DFT results

## B2 NiZn
r2SCAN meta-GGA results
mean Bader charge (Ni): -0.23 e
mean Bader charge (Zn): 0.23 e

## Sc6Pt5Zn (space group Immm)
r2SCAN meta-GGA results
mean Bader charge (Sc): 1.65 e
mean Bader charge (Pt): -1.85 e
mean Bader charge (Zn): -0.65 e

## BaCaNi3 (space group P3m1)
r²SCAN+rVV10 results
mean Bader charge (Ba): 0.83 e
mean Bader charge (Ca): 0.81 e
mean Bader charge (Ni): -0.55 e

## Tl2AgUS4 (space group P2/m)
r²SCAN+rVV10 results
mean Bader charge (Tl): 0.60 e
mean Bader charge (Ag): 0.50 e
mean Bader charge (U): 2.14 e
mean Bader charge (S): -0.96 e

## Sr7Y6SF30 (space group R-3)
r2SCAN meta-GGA results
mean Bader charge (Sr): 1.74 e
mean Bader charge (Y): 2.37 e
mean Bader charge (S): -1.33 e
mean Bader charge (F): -0.84 e

## Bi3SbTe2 (space group C2/c)
r²SCAN+rVV10 results
mean Bader charge (Bi): 0.41 e
mean Bader charge (Sb): -0.29 e
mean Bader charge (Te): -0.47 e

## TlMgRuF6 (space group Cm)
r2SCAN meta-GGA results
mean Bader charge (Tl): 0.90 e
mean Bader charge (Mg): 1.80 e
mean Bader charge (Ru): 1.82 e
mean Bader charge (F): -0.75 e

## ScCu4Si2 (space group P4_2/mnm)
r2SCAN meta-GGA results
mean Bader charge (Sc): 1.59 e
mean Bader charge (Cu): -0.18 e
mean Bader charge (Si): -0.43 e